Calculated properties

formula; space group; method; remark; result
hexagonal ZrAuCd4; #191; vdW-DF-C09; -; calculated band gap Eg 0.00 eV
Rh2NiInB; P4/mmm; r2SCAN meta-GGA; -; heat of formation -0.40 eV per atom
tetragonal Pt5GaP; #123; SCAN; -; DOS within ~0.2 eV of EF 0.165 states/eV per atom
tetragonal In5P2As3; #119; HSE06 hybrid DFT; -; mean atomic volume 27.3 Å^3/atom
hexagonal YAlSn; #187; RPA@r2SCAN; -; heat of formation -0.52 eV per atom
rhombohedral CsLaS2; #160; DFT (PBEsol); without LO-TO splitting; top zone-centre optical mode 239 cm-1
ZrNiGe2; P4/nmm; DFT (PBEsol); -; "DOS within ~0.2 eV of EF 0.639 states/eV per atom; VRH shear modulus G 78.53 GPa; Young's modulus (Voigt–Reuss–Hill average) 197.2 GPa; C11 223.8 GPa; C12 84.81 GPa; C13 100.2 GPa"
hexagonal W4VN5; #187; DFT (PBEsol); -; mean atomic volume 9.7 Å^3/atom
monoclinic NbV7Ru4; #8; DFT (PBEsol); -; "DOS within ~0.4 eV of EF 0.836 states/eV per atom; VRH shear modulus G 108.2 GPa; Young's modulus (Voigt–Reuss–Hill average) 283.8 GPa; maximum phonon frequency at Γ (simulation cell) 344.5 cm-1; mixing energy relative to V2Ru and Nb2Ru in the I4/mmm structure 24.53 meV atom⁻¹; νH 0.311"
cubic TaNbMo2; #225; DFT (PBEsol); -; incompressibility 241 GPa
trigonal TiSn3S4Se4; #156; r2SCAN meta-GGA; doubtful; orientationally averaged effective hole mass (harmonic average) 0.534 m0
monoclinic K3RbIn2Sb2; #6; MACE-MPA-0 (machine-learned potential); -; mean atomic volume 38.8 Å^3/atom
tetragonal Sc2O2BrI; #99; r2SCAN+D3(BJ); -; average electron effective mass 3.25 m0
orthorhombic Zn3HgSSe2Te; #25; DFT (PBEsol); -; average electron effective mass 0.06 m0
rhombohedral InBiTe2; #166; rev-vdW-DF2; -; heat of formation -0.28 eV per atom
tetragonal AuFeI4; #82; AM05; not the ground state; "C13 9.06 GPa; C33 15.20 GPa; C44 7.63 GPa; max. atomic spin moment ms 3.467 μ_B; νH 0.305; isotropic aggregate VP 1.645 km s⁻¹"